Computed values

| formula | system | method | remark | result |
|---|---|---|---|---|
| bare Ru(0001) | tetrakis(dimethylamido)hafnium adsorbed on a full inhibitor layer of acetic acid (bound by AcOH → C2H3O2* + ½ H2; 7.6 per nm²), 1.57 nm² cell | rev-vdW-DF2//r2SCAN+rVV10 | not checked against measurements | molecular E$_{ads}$, negative for exothermic adsorption -0.49 eV |
| tetragonal hafnium(IV) oxide | Cr$_{\mathrm{Hf}}$ center | r²SCAN | this charge state isn't settled | net atomic charge of Cr from Bader analysis, defect charge state +2 2.26 e; net atomic charge of Cr from Bader analysis, defect charge state +1 2.17 e; net atomic charge of Cr from Bader analysis, defect charge state 0 2.06 e; net atomic charge of Cr from Bader analysis, defect charge state -1 1.88 e; net atomic charge of Cr from Bader analysis, defect charge state -2 1.50 e; net atomic charge of Cr from Bader analysis, defect charge state -4 1.12 e |
| bare Ir(111) surface | reaction Hf(NMe2)4 → Hf(NMe2)3* + NMe2* (dissociative adsorption), 1.02 nm² supercell | r2SCAN+rVV10 | crowded by its periodic images; the saddle covers only a later part of the step | TS bond length of the Hf–N bond that is cleaved 3.08 angstrom; lower bound on the imaginary vibrational wavenumber of the transition state 31 cm⁻¹ |
| amorphous oxide of In and Zn in the atomic ratio 2:1 | In atom (neighbours O at 2.03, 2.05, 2.09, 2.18 and 2.30 Å; nearest metal In at 3.13 Å; 3.71 Å from the defect) at an O vacancy (charge +1; the missing O was bonded to 1 In and 2 Zn; nearest metals Zn at 1.8 Å, In at 2.1 Å, Zn at 2.5 Å, In at 3.5 Å and In at 3.5 Å) | LAK on r2SCAN geometries | a learned potential made the glass; this form is never the stable one in HSE06 | site-projected s spin magnetisation (PAW sphere) -0.001 electrons; p spin population ρ$_{p}$ inside the atom's PAW sphere -0.002 electrons; d-projected spin population within the atomic PAW sphere 0.000 electrons |